Computed values

HSE06 gives trigonal Ga4AlBAs6 [P3m1, no. 156] (-2% (11-20) biaxial strain) a length of lattice vector a of 3.867 Å, a cell parameter along the c axis of 18.89 Å, a D_calc of 5.121 g/cm3, a mean nearest-neighbor separation of 2.322 Å, a minimum distance from Ga to its nearest neighbors of 2.388 Å and a longest Ga–neighbour distance in the first coordination sphere of 2.418 Å.
r²SCAN predicts that tetragonal Cu3SbTe4 [I-42m, no. 121] (+2% (001) biaxial strain) has a volume of 28.3 Å^3/atom.
TPSS predicts that Hf3Zr3RuSb2 [P-62m] has a DOS within ~0.2 eV of E_F of 0.931 states/eV per atom.
r²SCAN gives orthorhombic ordered SnAs0.5P0.5 [Amm2, no. 38] a volume of 23.8 Å^3/atom.
HSE06 gives Ti4ZrFe5 [P4/mmm] a DOS within ~0.2 eV of E_F of 0.144 states/eV per atom.
SevenNet-0 (machine-learned potential) predicts that CuZnAs [P63mc] (remark: without LO-TO splitting) has a highest-frequency Γ mode without LO–TO splitting of 223 cm-1.
PET-OMat-S (machine-learned potential) predicts that trigonal Ir2Ga2Sn [P-3m1, no. 164] (remark: without LO-TO splitting) has a highest-frequency Γ mode without LO–TO splitting of 220 cm-1.
r²SCAN gives cubic VRhTe [F-43m, no. 216] an elastic stiffness coefficient c12 of 104.1 GPa, an elastic stiffness coefficient c44 of 30.24 GPa, a largest single-site spin moment (m_max) of 2.144 Bohr magnetons, a Poisson's ratio (Hill) of 0.387, a polycrystalline P-wave velocity of 4.524 km/s and a speed of sound (shear waves, polycrystal) of 1.939 km/s.
SG4 predicts that full-Heusler TiFe2Ge [Fm-3m] has a VRH shear modulus G of 140.7 GPa, an aggregate Young's modulus Y (VRH) of 351.7 GPa, an elastic stiffness coefficient c11 of 419.7 GPa, an elastic stiffness coefficient c12 of 141.9 GPa, an elastic stiffness coefficient c44 of 141.9 GPa and a Poisson's ratio (Hill) of 0.250.
PBEsol gives orthorhombic Co5CuIn6 [Cmmm, no. 65] a volume of 14.8 Å^3/atom.
r2SCAN+D3(BJ) predicts that monoclinic N2Te3O [Cc, no. 9] has a volume of 20.0 Å^3/atom.
r²SCAN gives orthorhombic Sr2GeO4 [Fddd, no. 70] (+0.8% uniaxial strain parallel to [100]) a longest O–neighbour distance in the first coordination sphere of 1.772 Å and an average transverse strain of -0.214 %.
LDA predicts that monoclinic C2H6Zn [P21/c, no. 14] (8 GPa) (remark: without LO-TO splitting) has a highest-frequency Γ mode without LO–TO splitting of 3075 cm-1.
GW (G0W0 from r2SCAN) gives orthorhombic CsAuZnSe2 [Cmme, no. 67] a theoretical lowest direct band-gap energy E_dir of 3.082 eV.
B3LYP gives trigonal Cd4HgZnTe6 [P3m1, no. 156] a theoretical lowest direct band-gap energy E_dir of 1.382 eV.
LDA predicts that In2PSb [P-4m2] (at 4.5 GPa) has a DOS within ~0.2 eV of E_F of 0.371 states/eV per atom and an average Fermi velocity of 10.20 10⁵ m/s.
PBEsol gives Mo6SnPb [Pm-3] (-0.75% biaxial strain in the (001) plane) a DOS within ~0.2 eV of E_F of 0.584 states/eV per atom, an energy relative to the unstrained structure of 2.727 meV/atom and an average in-plane normal stress (+ tensile, − compressive) of -3.509 GPa.
r²SCAN predicts that rhombohedral YPd4Cu2Si [R-3m, no. 166] (+1.5% (0001) biaxial strain) has a volume of 15.4 Å^3/atom.
HSE06 predicts that triclinic RbKH2S2O6 [P1, no. 1] (+3% [001] uniaxial strain, lateral dimensions fixed) has a theoretical lowest direct band-gap energy E_dir of 6.489 eV, an energy relative to the unstrained structure of 0.420 meV/atom and an axial stress under uniaxial loading (tensile positive) of 0.680 GPa.
r2SCAN+D4 predicts that Ba2MgS2Br2 [I4/mmm] (+1.2% biaxial strain in the (001) plane) (remark: doubtful: the reference from which the result counts may be unsound) has an energy relative to the unstrained structure of -1.509 meV/atom.
HSE06 gives tetragonal RuIn3 [P42/mnm, no. 136] (-0.8% uniaxial strain parallel to [100]) a theoretical lowest direct band-gap energy E_dir of 1.128 eV, an energy relative to the unstrained structure of 0.699 meV/atom and an axial stress under uniaxial loading (tensile positive) of -1.067 GPa.
SCAN predicts that orthorhombic HfMo2VO8 [C222, no. 21] (remark: not the ground state) has a magnetic moment per atom of 0.42 Bohr magnetons per atom.
LDA predicts that monoclinic PbCd2SSe2 [Cm, no. 8] has an E_f of -0.44 eV/atom.
HSE06+D3(BJ) predicts that triclinic C2H18CdN2O12S2 [P-1, no. 2] has a theoretical lowest direct band-gap energy E_dir of 6.577 eV.